Simulation summary

Formula  Symmetry  Case  Theory  Remark  Result  experimental value
TaSbO5  I4mm  -  LDA  -  computed smallest direct gap 1.758 eV  -
PbSbS2Br  C2/m  +2% uniaxial strain along [100]  PBEsol  -  a-axis length 13.97 Å; cell length b 3.958 Å; unit-cell edge length c 10.05 Å; ρ 5.651 g/cm^3; nearest-neighbor distance averaged over all atoms 2.717 Å; shortest Pb–neighbor distance in the first coordination shell 2.909 Å  -
cubic InAlO3  Pm-3m  -  PBEsol  -  electronic DOS in a window of about ±0.2 eV centered on the Fermi energy 0.260 states/eV per atom  -
cubic Sr2WReO6  Fm-3m  -  SevenNet-l3i5 (machine-learned potential)  -  B0 169 GPa  -
Ti2SnO6  C2  +1% biaxial strain in the (001) plane  r2SCAN  -  a-axis length 9.857 Å; cell length b 5.446 Å; unit-cell edge length c 6.059 Å; ρ 3.170 g/cm^3; nearest-neighbor distance averaged over all atoms 1.825 Å; shortest O–neighbor distance in the first coordination shell 1.807 Å  -
WO3  Pm-3m  -2% uniaxial strain along [110]  PBEsol  -  ρ 7.055 g/cm^3; nearest-neighbor distance averaged over all atoms 1.896 Å; shortest O–neighbor distance in the first coordination shell 1.895 Å; distance from oxygen to the furthest atom in its first coordination sphere 1.901 Å; average Poisson strain 0.691 %  unstrained WO3 (P21/c): density 7.16 g/cm³ (crystalline, approximate)
orthorhombic Sn2GeSiO8  Cmm2  -  LDA  doubtful: it includes the strain energy of another functional's geometry  formation energy -2.22 eV per atom  -
tetrataenite (NiFe)  -  -  PBEsol  -  formation energy -0.05 eV per atom  -
rhombohedral AgNiAl  R3m  -  EAM (force field)  doubtful: it relaxed to a cell whose proportions differ from the given one's by over 8%  B0 112 GPa  -
Ta2W  Fmmm  +1.5% uniaxial strain along [100], other dimensions held  PBEsol  -  nearest-neighbor distance averaged over all atoms 2.763 Å; shortest W–neighbor distance in the first coordination shell 2.763 Å; distance from tungsten to the furthest atom in its first coordination sphere 2.827 Å  -
trigonal magnesium phosphide  P-3m1  +1% biaxial strain parallel to (0001), zero out-of-plane strain  PBE+D3  -  computed smallest direct gap 1.674 eV  unstrained Mg3P2 (Ia-3): band gap 1.6 eV (approximate value)
tetragonal LiBeAs  P4/nmm  ε = +2% along [100], all other strain components zero  GLLB-SC  -  hole effective mass mh* harmonically averaged over directions 0.323 m_e  -
monoclinic InGaO3  Cm  biaxially strained by +1.5% in the (100) plane  MACE-MPA-0 (machine-learned potential)  -  strain energy Es 2.899 meV/atom; ⟨σ∥⟩ (tension positive) 2.455 GPa  -
orthorhombic TiCrMn  Amm2  -  PBE  -  average volume per atom 13.0 A^3/atom  -
trigonal Ge2Sc2Te5  P-3m1  biaxially strained by +2.4% in the (0001) plane  rVV10  -  a-axis length 4.336 Å; unit-cell edge length c 16.93 Å; ρ 5.260 g/cm^3; nearest-neighbor distance averaged over all atoms 2.981 Å; shortest Ge–neighbor distance in the first coordination shell 3.041 Å; distance from germanium to the furthest atom in its first coordination sphere 3.076 Å  -
monoclinic WMo2GeSi5  Cm  -  LDA  -  electronic DOS in a window of about ±0.2 eV centered on the Fermi energy 0.096 states/eV per atom  -